First-principles data

Compound, System, Method, Remark, Core-level O 1s binding-energy shift (relative to O bonded to H and C in gaseous iPrOH) [eV]
amorphous InGaZnO4 with 6.9 OH per nm², "O atom (bonded to H and C, and to Ga of the surface; donating an H bond to O) of intact adsorbed iPrOH, coverage 0.86 per nm²", PBEsol ΔSCF on r2SCAN+rVV10 geometries, "not checked against measurements; one small patch, and a learned potential made the glass; the surface is metastable, as it has a lower form", -0.77